Calculated properties

DFT-PBEsol gives a neutral Zr vacancy (site 2 of 3) in HfZr2N3 (P-6m2) (48-atom cell, from the pure elements) a defect formation energy of 4.66 eV.